DFT results

silicon-rich hydrogenated amorphous silicon nitride (SiN:H) with 13% H (modelled as Si52N56H16), reaction Si-Si + HCl → Si-Cl + H-Si of one molecule with one Si-Si bond, at one 2.28 Å bond picked as typical, with the attacked Si bonded to 2 N and 2 Si, and the leaving Si to 2 N and 2 Si at angles of 86°, 102° and 119° to the bond | r2SCAN on r2SCAN+rVV10 geometries (remark: barely checked against measurements; the glass is a bond-switching model; other bonds change too; probably about 0.2 eV too low, to judge by coupled cluster on molecules; the highest of 2 saddles; the attacked bond doesn't fully break) | saddle-point energy (isolated molecule + pristine glass taken as zero): 1.74 eV | ΔE‡ relative to the molecule's lowest minimum beside the bond: 1.14 eV